{"formula": "RhHfP", "sg": "P31m", "xc": "DFT (PBEsol)", "N(E) within ~0.4 eV of E_F [states/eV per atom]": 0.457}
{"formula": "MoTaV2S8", "sg": "Pmm2", "case": "sulfur-site arsenic (site 4 of 4), 1 of 16 replaced", "xc": "r2SCAN+D3(BJ)", "N(E) within ~0.4 eV of E_F [states/eV per atom]": 0.340, "spin polarisation near the Fermi level [%]": 10.65, "M_tot per cell [Bohr magnetons]": 2.928, "max. atomic spin moment m_s [Bohr magnetons]": 1.105}
{"formula": "La2Pt4Al3Si", "sg": "P-4m2", "case": "Ni substituting for Pt (site 1 of 3), 1 in 16", "xc": "r2SCAN meta-GGA", "N(E) within ~0.4 eV of E_F [states/eV per atom]": 0.569}
{"formula": "Heusler Co2FeGe", "case": "cobalt-site tin, 1 of 16 replaced", "xc": "DFT (PBEsol)", "N(E) within ~0.4 eV of E_F [states/eV per atom]": 1.085, "spin polarisation near the Fermi level [%]": -65.21, "M_tot per cell [Bohr magnetons]": 41.3, "max. atomic spin moment m_s [Bohr magnetons]": 2.792}
{"formula": "VSe5", "sg": "Cmcm", "xc": "HSE12s", "remark": "doubtful: the k-mesh, or the interpolation on it, may be too coarse", "N(E) within ~0.4 eV of E_F [states/eV per atom]": 0.126}
{"formula": "MoSi2-type AlAu2", "sg": "I4/mmm", "xc": "DFT (PBEsol)", "N(E) within ~0.4 eV of E_F [states/eV per atom]": 0.244}
{"formula": "InGa5Sb3Bi2As", "sg": "Pmm2", "xc": "BEEF-vdW", "N(E) within ~0.4 eV of E_F [states/eV per atom]": 0.072}
{"formula": "Pd2CeGe2", "sg": "I4/mmm", "case": "germanium-site indium, dopant: In, 10%", "xc": "DFT (PBEsol)", "N(E) within ~0.4 eV of E_F [states/eV per atom]": 1.986, "spin polarisation near the Fermi level [%]": 45.79, "M_tot per cell [Bohr magnetons]": 3.245, "max. atomic spin moment m_s [Bohr magnetons]": 0.616}